Calculated properties

TaN (tantalum(III) nitride) [P-6m2, No. 187], Ru impurity, rich conditions defined by equilibrium with the elemental solids or by vacancy formation energies falling to zero, other intermetallic or compound phases disregarded
functional: RPBE on r²SCAN geometries
remark: the same calculation in r2SCAN missed its lab check; may not be converged with the cell's size; this route is in doubt
Q (V_N mechanism, equilibrium, Ta-rich, from the most stable site): 8.11 eV
equilibrium activation energy for diffusion by the N vacancy mechanism, relative to its most stable site (N-rich limit): 13.78 eV

TiN (titanium(III) nitride) [Fm-3m, No. 225], Ni impurity, rich conditions defined by equilibrium with the elemental solids or by vacancy formation energies falling to zero, other intermetallic or compound phases disregarded
functional: RPBE on r²SCAN geometries
remark: the same calculation in r2SCAN missed its lab check
Q (V_N mechanism, equilibrium, Ti-rich, from the most stable site): 2.42 eV
equilibrium activation energy for diffusion by the N vacancy mechanism, relative to its most stable site (N-rich limit): 6.90 eV